Relaxed structures from a DFT study of a Ga vacancy near the interface of Al2SiO5 on GaN(0001)

They can include metastable forms and reference structures, such as a clean host or a free molecule. Learned potentials proposed many of the starting structures, and made any amorphous part.

A periodic cell (Al30Ga74H4N75O76Si15, charge +2, net moment 1 μB), relaxed in r2SCAN:
274
Lattice="11.4785 0 0 -0.4415 11.47 0 0.5053 -0.5656 23.5528" pbc="T T T"
N 0.498 1.643 0.02
N 2.706 3.926 0.044
N 8.082 5.569 0.036
N 1.034 10.117 0.035
N 9.425 10.895 0.026
N 3.634 0.863 0.059
N 4.228 9.191 0.269
Ga 8.535 0.757 0.506
N 4.219 8.004 0.504
Ga 5.424 1.431 0.552
Ga 10.733 3.007 0.627
Ga 7.608 3.744 0.569
Ga 1.477 5.352 0.586
Ga 9.953 6.008 0.571
Ga 0.678 8.276 0.603
Ga 9.016 9.087 0.616
Ga 6.08 9.918 0.613
Ga 2.241 2.142 0.691
Ga 4.427 4.182 0.712
Ga 6.994 7.01 0.677
Ga 2.765 10.559 0.701
Ga -0.299 11.364 0.707
N 8.517 0.705 2.471
N 5.434 1.459 2.505
N 7.637 3.753 2.514
N 1.473 5.316 2.541
N 9.864 6.044 2.527
N 0.611 8.33 2.545
N 5.909 9.923 2.547
N 2.333 2.205 2.605
N 10.737 2.989 2.57
N 4.547 4.523 2.55
N 6.771 6.823 2.551
N 8.996 9.105 2.569
N 2.799 10.628 2.607
N -0.3 11.381 2.618
N 3.699 7.617 2.674
Ga 6.771 0.215 3.211
Ga 3.676 0.943 3.237
Ga 8.966 2.481 3.179
Ga 5.892 3.239 3.2
Ga 2.748 4.022 3.219
Ga 11.192 4.785 3.195
Ga 8.103 5.53 3.189
Ga 4.976 6.346 3.178
Ga 1.96 7.089 3.206
Ga 10.325 7.826 3.199
Ga 7.22 8.628 3.219
Ga 4.14 9.356 3.245
Ga 9.395 10.892 3.212
Ga 0.561 1.703 3.255
Ga 1.029 10.097 3.251
N 8.959 2.477 5.126
N 5.865 3.241 5.132
N 11.178 4.771 5.142
N 8.085 5.537 5.131
N 4.998 6.29 5.138
N 6.759 0.2 5.152
N 3.66 0.947 5.176
N 0.569 1.704 5.191
N 2.774 4.003 5.156
N 1.897 7.073 5.175
N 10.302 7.839 5.151
N 7.195 8.605 5.155
N 4.118 9.387 5.194
N 1.02 10.125 5.189
N 9.397 10.897 5.156
Ga 0.126 -0.085 5.834
Ga 8.524 0.702 5.803
Ga 5.423 1.463 5.804
Ga 2.336 2.223 5.827
Ga 10.722 2.993 5.789
Ga 7.636 3.75 5.776
Ga 4.542 4.526 5.787
Ga 1.459 5.295 5.801
Ga 9.857 6.052 5.774
Ga 6.746 6.81 5.782
Ga 3.676 7.579 5.787
Ga 0.586 8.343 5.833
Ga 8.967 9.105 5.799
Ga 5.873 9.882 5.823
Ga 2.781 10.63 5.848
N 8.518 0.697 7.747
N 5.404 1.466 7.743
N 10.718 2.986 7.738
N 7.623 3.742 7.722
N 4.522 4.519 7.732
N 1.455 5.287 7.748
N 9.852 6.05 7.718
N 6.729 6.808 7.727
N 3.665 7.573 7.744
N 8.957 9.1 7.749
N 11.591 -0.089 7.795
N 2.323 2.213 7.788
N 0.584 8.364 7.789
N 5.858 9.876 7.769
N 2.764 10.623 7.806
Ga 8.074 5.543 8.315
Ga 6.742 0.203 8.368
Ga 3.657 0.93 8.423
Ga 0.54 1.702 8.399
Ga 8.957 2.481 8.379
Ga 5.841 3.256 8.367
Ga 2.768 4.014 8.397
Ga 11.171 4.77 8.361
Ga 4.962 6.294 8.402
Ga 1.909 7.072 8.401
Ga 10.294 7.832 8.382
Ga 7.187 8.587 8.38
Ga 4.092 9.334 8.439
Ga 9.372 10.877 8.423
Ga 1.006 10.14 8.488
N 8.08 5.549 10.243
N 6.723 0.226 10.297
N 8.955 2.491 10.342
N 5.821 3.267 10.312
N 11.174 4.761 10.314
N 1.901 7.07 10.344
N 10.31 7.82 10.328
N 7.169 8.571 10.321
N 3.644 0.921 10.392
N 0.51 1.692 10.367
N 2.745 4.009 10.364
N 4.944 6.269 10.363
N 4.083 9.308 10.4
N 9.322 10.87 10.391
N 0.987 10.169 10.512
Ga 7.603 3.793 10.85
Ga 5.408 1.472 10.937
Ga 2.291 2.209 10.891
Ga 9.835 6.042 10.86
Ga 6.724 6.782 10.892
Ga 5.861 9.88 10.913
Ga 8.459 0.714 10.971
Ga 10.706 3.009 10.971
Ga 4.507 4.513 11.033
Ga 1.441 5.308 10.956
Ga 0.585 8.327 10.98
Ga 8.927 9.042 11.024
Ga 11.489 -0.066 11.055
Ga 3.65 7.531 11.125
Ga 2.824 10.6 11.125
H 9.085 8.848 12.533
O 6.051 10.25 12.646
O 7.561 3.812 12.7
O 9.778 5.671 12.712
O 6.816 6.403 12.684
O 5.445 1.802 12.808
O 2.224 2.069 12.759
O 0.902 8.184 12.828
O 11.063 0.347 12.921
O 8.343 1.037 12.858
O 11.096 3.151 12.887
O 4.147 4.163 12.896
O 1.175 5.474 12.857
O 3.548 7.105 12.912
O 3.277 10.481 12.916
Al 7.109 2.238 13.399
Al 0.594 1.76 13.506
Al 11.142 4.83 13.467
Al 8.166 5.422 13.489
Al 3.856 2.241 13.593
Al 2.105 6.708 13.781
Al 9.49 0.136 13.921
Si 6.408 10.034 14.16
O 8.097 10.06 14.207
Al 6.32 7.032 14.289
Si 0.501 8.841 14.257
Si 4.234 4.779 14.419
Si 2.816 10.827 14.399
O 1.272 10.248 14.472
O 8.099 7.018 14.631
O 10.456 8.897 14.636
O 3.442 0.926 14.704
O 5.896 8.619 14.726
O 8.685 4.467 14.876
O 5.511 5.601 14.859
Al 8.794 8.588 14.977
O 7.129 2.324 15.082
O 4.049 3.269 15.117
O 2.894 5.517 15.073
O 6.381 -0.297 15.175
O 0.727 1.674 15.187
O 1.124 7.56 15.151
O 11.177 5.216 15.259
O 9.719 0.659 15.531
O 3.464 10.276 15.872
Si 9.736 4.729 15.983
Al 0.927 0.701 16.536
Si 6.605 2.408 16.542
Al 11.549 6.733 16.473
Al 5.46 -0.339 16.614
Al 3.472 2.364 16.662
O 8.601 8.903 16.67
O 5.217 1.531 16.834
O 10.052 3.316 16.786
O 1.728 3.466 16.863
Al 2.701 5.008 16.876
O 9.685 6.079 16.93
O 0.659 10.47 16.924
Al 9.425 1.467 16.976
O 6.544 3.879 17.154
O 2.558 0.927 17.284
Al 2.555 10.608 17.424
O 7.7 1.612 17.545
O 1.441 6.134 17.46
Al 11.681 3.183 17.621
O 3.868 6.707 17.573
O 6.725 6.921 17.586
O 11.119 8.038 17.587
O 3.907 3.88 17.709
O 6.493 10.126 17.808
O 11.226 1.353 17.863
Si 8.078 9.69 17.934
Al 8.437 6.764 18.115
Si 0.328 9.362 18.081
O 4.131 10.828 18.223
O 9.286 -0.341 18.306
Si 5.305 6.993 18.302
O 1.974 9.029 18.288
Al 5.468 4.061 18.477
Al 2.386 7.282 18.469
O 11.268 4.109 19.024
O 8.292 8.437 19.059
O 4.937 8.331 19.234
Al 5.406 10.211 19.223
Al 10.689 0.151 19.254
O 8.769 5.347 19.256
O 5.424 5.642 19.314
O 11.164 10.177 19.282
Al 7.484 1.842 19.392
O 9.131 2.574 19.393
Si 9.755 4.123 19.615
O 6.191 3.011 19.696
O 6.916 0.218 20.012
O 2.348 6.953 20.127
O 10.694 0.916 20.894
Al 8.108 8.318 20.928
Al 5.838 5.94 21.009
O 6.541 7.513 21.095
Al 4.689 8.318 21.103
O 5.448 9.938 21.086
O 10.135 3.805 21.232
O 11.649 5.925 21.242
O 9.519 7.431 21.2
O 8.123 10.055 21.213
O 1.838 -0.409 21.286
O 7.66 2.108 21.345
O 1.436 2.546 21.262
O 2.453 4.685 21.251
O 4.613 2.39 21.438
O 0.439 8.562 21.386
Al 9.457 2.164 21.529
Al 0.498 4.231 21.543
O 3.126 9.044 21.504
Si 6.765 10.858 21.473
Si 6.17 2.929 21.573
Si 2.656 6.286 21.566
O 4.313 6.604 21.581
Al 0.873 0.951 21.71
Al 3.081 3.131 21.741
O 6.326 4.544 21.808
Si 10.987 7.273 21.769
Si 1.647 9.558 21.821
H 4.09 0.297 22.591
H 8.585 5.045 22.57
H 9.927 10.282 22.558
N 7.221 -0.325 23.24
N 2.226 6.46 23.223
N 9.488 1.957 23.419
N 6.333 2.651 23.46
N 11.737 4.152 23.473
N 10.847 7.262 23.534
N 7.796 8.108 23.493

A periodic cell (Al30Ga74H4N75O76Si15, charge +2, net moment 1 μB), relaxed in r2SCAN:
274
Lattice="11.4785 0 0 -0.4415 11.47 0 0.5053 -0.5656 23.5528" pbc="T T T"
N 0.489 1.665 0.046
N 2.69 3.976 0.025
N 10.317 7.829 0.025
N 1.029 10.109 0.038
N 3.619 0.813 0.059
N 7.995 5.592 0.071
N 4.207 8.994 0.133
N 9.422 10.9 0.06
N 4.79 6.755 0.389
N 3.941 7.69 0.389
Ga 8.486 0.738 0.522
Ga 5.37 1.502 0.55
Ga 10.689 3.013 0.621
Ga 7.533 3.753 0.568
Ga 4.411 4.593 0.636
Ga 1.407 5.301 0.573
Ga 9.863 5.997 0.581
Ga 0.633 8.302 0.622
Ga 5.955 9.832 0.597
Ga 2.826 10.44 0.647
Ga 2.274 2.166 0.669
Ga 6.762 6.966 0.654
Ga 9.016 9.103 0.693
Ga -0.288 11.381 0.718
N 8.494 0.689 2.486
N 5.415 1.465 2.505
N 7.606 3.76 2.518
N 1.484 5.343 2.531
N 9.836 6.046 2.537
N 5.865 9.865 2.539
N 2.335 2.192 2.591
N 10.72 2.997 2.567
N 4.515 4.59 2.567
N 6.717 6.849 2.59
N 0.657 8.307 2.555
N 9.002 9.101 2.61
N 2.819 10.553 2.58
N -0.299 11.374 2.627
Ga 6.734 0.196 3.193
Ga 3.673 0.906 3.211
Ga 0.558 1.71 3.239
Ga 8.936 2.485 3.173
Ga 5.843 3.268 3.178
Ga 2.76 4.009 3.199
Ga 11.177 4.793 3.194
Ga 8.057 5.542 3.19
Ga 4.91 6.397 3.238
Ga 2.028 7.089 3.241
Ga 10.335 7.807 3.216
Ga 7.216 8.614 3.236
Ga 1.037 10.099 3.246
Ga 9.391 10.902 3.228
Ga 4.109 9.245 3.251
N 6.749 0.187 5.137
N 8.951 2.475 5.119
N 5.853 3.245 5.122
N 2.768 3.996 5.143
N 11.178 4.772 5.134
N 8.076 5.539 5.134
N 3.656 0.93 5.155
N 0.567 1.702 5.177
N 4.979 6.308 5.173
N 1.917 7.07 5.183
N 10.311 7.834 5.156
N 7.199 8.607 5.168
N 4.112 9.353 5.189
N 1.022 10.121 5.181
N 9.399 10.896 5.163
Ga 0.129 -0.083 5.83
Ga 8.517 0.7 5.794
Ga 5.419 1.463 5.783
Ga 2.336 2.214 5.811
Ga 10.718 2.988 5.778
Ga 7.626 3.748 5.768
Ga 4.533 4.518 5.787
Ga 1.46 5.28 5.798
Ga 9.852 6.045 5.774
Ga 6.749 6.813 5.792
Ga 0.591 8.344 5.835
Ga 8.972 9.105 5.804
Ga 5.871 9.876 5.822
Ga 2.783 10.623 5.841
Ga 3.674 7.577 5.856
N 8.527 0.693 7.737
N 5.412 1.467 7.722
N 10.725 2.982 7.724
N 7.629 3.741 7.713
N 4.527 4.519 7.73
N 1.461 5.284 7.739
N 9.859 6.045 7.712
N 6.736 6.806 7.731
N 8.964 9.095 7.749
N 11.6 -0.092 7.788
N 2.332 2.209 7.771
N 3.671 7.574 7.781
N 0.598 8.362 7.782
N 5.856 9.871 7.765
N 2.778 10.619 7.796
Ga 8.082 5.539 8.315
Ga 6.749 0.203 8.351
Ga 3.67 0.931 8.41
Ga 0.55 1.702 8.391
Ga 8.965 2.48 8.37
Ga 5.851 3.253 8.36
Ga 2.774 4.009 8.391
Ga 11.176 4.763 8.356
Ga 4.975 6.287 8.414
Ga 1.912 7.062 8.41
Ga 10.306 7.826 8.374
Ga 7.191 8.586 8.381
Ga 9.38 10.872 8.421
Ga 4.097 9.339 8.462
Ga 1.019 10.142 8.483
N 8.097 5.551 10.239
N 6.743 0.226 10.272
N 8.974 2.492 10.329
N 5.843 3.269 10.302
N 11.186 4.753 10.303
N 1.918 7.058 10.34
N 10.337 7.812 10.311
N 7.176 8.571 10.319
N 3.671 0.926 10.373
N 0.529 1.692 10.356
N 2.758 4.006 10.355
N 4.963 6.269 10.364
N 4.09 9.31 10.421
N 9.338 10.857 10.392
N 1.01 10.174 10.497
Ga 5.438 1.469 10.926
Ga 2.314 2.205 10.879
Ga 7.624 3.795 10.853
Ga 9.854 6.038 10.859
Ga 6.743 6.78 10.899
Ga 5.877 9.887 10.912
Ga 11.51 -0.067 11.042
Ga 8.475 0.713 10.955
Ga 10.723 3.004 10.973
Ga 4.524 4.512 11.019
Ga 1.448 5.299 10.953
Ga 0.608 8.329 10.963
Ga 8.944 9.024 11.014
Ga 3.663 7.52 11.129
Ga 2.839 10.618 11.134
H 9.087 8.698 12.499
O 6.018 10.341 12.627
O 2.28 2.045 12.749
O 7.599 3.822 12.704
O 9.799 5.659 12.704
O 6.841 6.396 12.685
O 8.389 1.065 12.824
O 5.5 1.808 12.794
O 1.166 5.472 12.843
O 1 8.222 12.783
O 11.109 0.349 12.895
O 11.133 3.142 12.884
O 4.177 4.171 12.871
O 3.577 7.065 12.912
O 3.303 10.655 12.924
Al 7.162 2.246 13.4
Al 0.64 1.749 13.498
Al 3.914 2.251 13.548
Al 11.145 4.819 13.486
Al 8.199 5.431 13.503
Al 2.128 6.672 13.767
Al 9.537 0.164 13.886
O 8.158 10.08 14.043
Si 6.471 10.068 14.108
Si 0.582 8.853 14.218
Al 6.364 7.054 14.286
Si 4.274 4.79 14.4
Si 2.883 10.879 14.444
O 10.524 8.915 14.524
O 1.378 10.224 14.513
O 8.145 7.046 14.607
O 5.941 8.652 14.649
O 3.53 0.997 14.787
O 8.704 4.506 14.914
O 5.512 5.652 14.857
Al 8.86 8.63 14.868
O 2.864 5.404 15.039
O 7.232 2.323 15.08
O 4.191 3.259 15.06
O 1.169 7.544 15.092
O 6.508 -0.302 15.187
O 0.828 1.629 15.155
O 11.163 5.245 15.264
O 9.728 0.72 15.483
O 3.571 10.323 15.883
Si 9.733 4.774 16.049
Al 0.088 6.765 16.414
Al 3.793 2.18 16.485
O 8.626 9.145 16.478
Si 6.748 2.405 16.551
Al 1.089 0.987 16.676
Al 5.199 11.028 16.663
O 5.407 1.455 16.831
Al 2.511 4.786 16.785
Al 9.454 1.229 17.047
O 1.436 3.418 16.986
O 9.978 3.432 16.962
O 9.712 6.143 16.98
O 0.745 10.697 16.97
O 6.552 3.868 17.142
O 2.745 1.026 17.34
O 1.472 6.124 17.361
O 11.202 8.168 17.4
Al 2.648 10.681 17.43
O 3.86 3.802 17.549
O 3.95 6.907 17.493
O 7.789 1.628 17.604
O 6.765 6.936 17.588
O 6.537 10.126 17.799
Al 11.492 3.246 17.871
Si 8.141 9.666 17.868
O 11.208 1.4 17.966
Si 0.39 9.465 17.985
Al 8.447 6.791 18.186
O 2.024 9.088 18.185
O 4.219 10.81 18.249
O 9.342 -0.317 18.253
Si 5.34 7.044 18.289
Al 2.426 7.331 18.291
Al 5.399 4.036 18.408
O 8.431 8.45 18.915
O 5.369 5.629 19.242
Al 10.709 0.111 19.302
O 8.699 5.366 19.305
O 5.049 8.325 19.326
Al 5.465 10.144 19.26
O 11.203 10.16 19.255
Al 7.426 1.824 19.435
O 11.223 4.132 19.351
O 9.066 2.601 19.567
O 6.092 2.955 19.645
Si 9.622 4.16 19.767
O 2.17 6.977 19.931
O 7.021 0.14 20.034
O 10.626 0.901 20.933
Al 5.651 5.91 20.965
O 2.35 4.658 21.138
Al 4.632 8.328 21.236
O 5.374 9.97 21.151
O 1.766 -0.392 21.307
O 1.357 2.536 21.271
Si 2.425 6.283 21.348
O 9.443 7.303 21.266
O 6.414 7.433 21.291
O 8.049 9.894 21.324
O 7.536 2.085 21.391
O 4.523 2.357 21.435
O 9.975 3.894 21.39
Al 0.412 4.208 21.437
O 0.321 6.014 21.359
O 4.093 6.586 21.424
O 0.313 8.619 21.427
O 3.014 9.022 21.43
Al 9.355 2.176 21.546
Si 6.747 10.804 21.522
Si 6.067 2.914 21.597
Al 7.987 8.157 21.606
Al 0.805 0.957 21.749
Al 3.009 3.142 21.73
O 6.221 4.527 21.726
Si 10.93 7.303 21.819
Si 1.576 9.575 21.816
H 4.085 0.264 22.59
H 8.505 5.048 22.604
H 9.923 10.271 22.593
N 2.146 6.455 23.15
N 7.17 -0.344 23.288
N 9.427 1.95 23.436
N 11.677 4.171 23.449
N 6.226 2.744 23.491
N 7.823 8.097 23.529

A periodic cell (Al30Ga74H4N75O76Si15, charge +2, net moment 1 μB), relaxed in r2SCAN:
274
Lattice="11.4785 0 0 -0.4415 11.47 0 0.5053 -0.5656 23.5528" pbc="T T T"
N 1.067 10.014 0.037
N 3.569 0.929 0.078
N 0.466 1.652 0.096
N 2.628 4.076 0.07
N 8.037 5.539 0.067
N 10.359 7.821 0.056
N 9.436 10.87 0.06
N 4.852 6.58 0.42
Ga 8.515 0.729 0.508
Ga 5.391 1.437 0.511
N 3.946 7.258 0.509
Ga 10.694 3.023 0.648
Ga 7.541 3.709 0.558
Ga 9.894 5.993 0.618
Ga 5.908 9.85 0.57
Ga 2.847 10.525 0.644
Ga 2.218 2.217 0.703
Ga 4.379 4.306 0.72
Ga 1.399 5.512 0.703
Ga 6.928 6.922 0.727
Ga 0.768 8.092 0.707
Ga 9.015 9.09 0.7
Ga -0.259 11.317 0.718
N 8.507 0.68 2.479
N 5.421 1.428 2.489
N 7.605 3.732 2.519
N 5.893 9.87 2.533
N 2.313 2.206 2.621
N 10.7 2.98 2.588
N 4.516 4.494 2.606
N 9.836 6.031 2.565
N 6.753 6.8 2.613
N 0.585 8.325 2.644
N 8.97 9.086 2.616
N 2.782 10.611 2.588
N -0.307 11.359 2.632
N 1.438 5.278 2.656
N 3.662 7.559 2.926
Ga 6.755 0.182 3.184
Ga 3.658 0.926 3.213
Ga 0.541 1.691 3.249
Ga 8.931 2.457 3.183
Ga 5.863 3.196 3.199
Ga 11.149 4.752 3.245
Ga 8.085 5.494 3.22
Ga 10.293 7.812 3.248
Ga 4.133 9.403 3.233
Ga 9.386 10.886 3.228
Ga 2.732 3.99 3.27
Ga 5.015 6.242 3.285
Ga 1.845 7.038 3.327
Ga 7.193 8.608 3.25
Ga 1.029 10.098 3.269
N 6.745 0.167 5.138
N 8.94 2.452 5.132
N 5.852 3.216 5.139
N 3.65 0.923 5.165
N 0.553 1.685 5.191
N 2.762 3.978 5.201
N 11.154 4.747 5.181
N 8.067 5.512 5.157
N 4.985 6.267 5.205
N 10.282 7.817 5.19
N 7.181 8.583 5.18
N 4.104 9.355 5.188
N 1.012 10.112 5.209
N 9.386 10.876 5.168
N 1.882 7.05 5.255
Ga 11.592 -0.098 5.841
Ga 8.507 0.677 5.803
Ga 5.413 1.434 5.794
Ga 2.323 2.188 5.832
Ga 10.702 2.961 5.801
Ga 7.62 3.72 5.787
Ga 4.53 4.481 5.821
Ga 1.438 5.254 5.838
Ga 9.837 6.028 5.804
Ga 6.749 6.793 5.819
Ga 3.665 7.566 5.838
Ga 8.951 9.092 5.821
Ga 5.862 9.861 5.831
Ga 0.563 8.341 5.863
Ga 2.772 10.615 5.852
N 8.514 0.672 7.746
N 5.405 1.444 7.733
N 10.71 2.959 7.744
N 7.619 3.719 7.728
N 9.841 6.026 7.736
N 11.582 -0.109 7.798
N 2.318 2.185 7.789
N 4.52 4.496 7.754
N 1.444 5.262 7.77
N 6.726 6.791 7.752
N 3.662 7.559 7.772
N 0.577 8.349 7.804
N 8.945 9.081 7.764
N 5.846 9.852 7.774
N 2.768 10.602 7.807
Ga 8.066 5.516 8.331
Ga 6.739 0.18 8.364
Ga 3.663 0.912 8.417
Ga 0.536 1.68 8.402
Ga 8.95 2.456 8.384
Ga 5.844 3.228 8.371
Ga 2.761 3.987 8.399
Ga 11.157 4.742 8.369
Ga 4.959 6.273 8.416
Ga 1.902 7.05 8.408
Ga 10.285 7.81 8.384
Ga 7.177 8.572 8.402
Ga 9.366 10.855 8.433
Ga 4.088 9.319 8.467
Ga 1.006 10.13 8.485
N 6.736 0.201 10.284
N 8.957 2.47 10.341
N 5.832 3.246 10.308
N 11.165 4.733 10.31
N 8.075 5.528 10.25
N 1.904 7.046 10.338
N 10.315 7.792 10.315
N 7.162 8.558 10.343
N 3.665 0.91 10.376
N 0.517 1.672 10.364
N 2.743 3.989 10.356
N 4.945 6.255 10.364
N 4.082 9.291 10.428
N 9.325 10.838 10.401
N 0.996 10.159 10.49
Ga 5.435 1.447 10.93
Ga 2.303 2.188 10.871
Ga 7.608 3.772 10.865
Ga 1.431 5.284 10.937
Ga 9.833 6.02 10.857
Ga 6.723 6.762 10.9
Ga 0.586 8.314 10.949
Ga 5.862 9.872 10.942
Ga 11.499 -0.089 11.044
Ga 8.465 0.691 10.97
Ga 10.708 2.982 10.971
Ga 4.512 4.495 11.004
Ga 8.935 9.007 11.029
Ga 3.644 7.503 11.13
Ga 2.821 10.601 11.117
H 9.117 8.697 12.513
O 2.279 2.028 12.738
O 7.581 3.798 12.715
O 9.763 5.634 12.695
O 6.805 6.371 12.684
O 6.012 10.348 12.656
O 8.391 1.044 12.841
O 5.515 1.777 12.796
O 4.176 4.14 12.846
O 1.136 5.46 12.821
O 0.946 8.225 12.763
O 11.105 0.318 12.898
O 11.116 3.116 12.876
O 3.555 7.04 12.912
O 3.28 10.645 12.902
Al 7.167 2.224 13.427
Al 0.636 1.728 13.481
Al 3.923 2.231 13.511
Al 11.118 4.798 13.453
Al 8.166 5.418 13.496
Al 2.119 6.615 13.764
Al 9.539 0.139 13.893
Si 6.48 10.046 14.13
O 8.168 10.046 14.05
Si 0.574 8.833 14.211
Al 6.338 7.04 14.281
Si 4.275 4.75 14.377
Si 2.869 10.866 14.42
O 1.369 10.201 14.517
O 8.119 7.039 14.589
O 5.916 8.636 14.649
O 10.525 8.834 14.599
O 3.55 0.986 14.762
O 5.48 5.643 14.847
O 8.626 4.514 14.928
Al 8.843 8.603 14.902
O 4.262 3.218 15.02
O 2.818 5.283 14.982
O 0.847 1.607 15.124
O 7.262 2.285 15.112
O 1.197 7.528 15.068
O 6.57 -0.345 15.25
O 11.107 5.248 15.212
O 9.722 0.677 15.496
O 3.583 10.323 15.839
Si 9.689 4.792 16.026
Al 11.497 6.774 16.34
Al 3.872 2.116 16.406
O 8.507 9.092 16.509
Si 6.796 2.382 16.59
Al 1.116 1.173 16.721
Al 2.398 4.639 16.701
Al 5.203 11.018 16.687
O 5.457 1.414 16.848
O 9.688 6.178 16.94
O 1.327 3.263 17.025
O 9.931 3.502 16.971
O 0.716 10.813 16.976
Al 9.44 1.067 17.088
O 6.51 3.83 17.179
O 1.425 6.046 17.185
O 3.983 6.859 17.213
O 2.799 1.049 17.309
O 11.198 8.198 17.329
Al 2.61 10.711 17.346
O 3.79 3.737 17.469
O 6.754 6.789 17.545
O 7.838 1.646 17.674
Al 11.367 3.251 17.926
Al 2.447 7.343 17.901
Si 0.386 9.505 17.908
Si 8.108 9.615 17.93
O 6.524 10.152 17.935
O 11.136 1.404 18.004
O 2.023 9.082 17.98
Si 5.29 6.929 18.147
Al 8.418 6.757 18.158
O 4.167 10.756 18.208
O 9.374 -0.408 18.265
Al 5.293 3.973 18.392
O 8.383 8.374 18.945
O 5.171 5.582 19.196
O 4.982 8.142 19.188
Al 5.265 9.845 19.168
O 11.247 10.145 19.237
Al 10.72 0.08 19.342
O 11.263 4.285 19.327
O 8.701 5.413 19.335
Al 7.51 2.016 19.509
O 2.161 6.912 19.515
O 9.178 2.706 19.572
O 6.003 2.94 19.654
Si 9.688 4.267 19.803
O 7.584 0.467 20.38
O 10.642 0.936 20.939
Al 5.345 6.029 20.913
Si 2.312 6.262 20.901
O 5.492 10.061 20.935
O 2.398 4.655 21.038
O 2.971 9.152 21.225
O 9.496 7.198 21.321
O 1.715 -0.35 21.363
O 1.36 2.583 21.363
O 7.607 2.693 21.391
O 10.094 3.987 21.412
O 6.271 7.43 21.361
O 0.29 8.675 21.406
O 8.092 9.737 21.352
Al 9.36 2.244 21.531
O 4.494 2.307 21.486
O 0.639 6.164 21.46
O 3.785 6.738 21.513
Si 6.899 10.795 21.491
Si 5.988 3.024 21.595
Al 0.468 4.217 21.563
Al 7.952 8.021 21.611
Al 4.57 8.533 21.668
Al 0.777 0.997 21.802
Al 3.033 3.176 21.779
O 5.729 4.62 21.77
Si 1.571 9.612 21.819
Si 10.979 7.362 21.884
H 4.033 0.382 22.609
H 8.568 5.015 22.602
H 9.927 10.228 22.594
N 7.247 -0.338 23.256
N 9.448 1.951 23.417
N 6.239 2.699 23.481
N 11.722 4.202 23.501
N 7.798 8.037 23.547
N 4.715 8.855 23.485
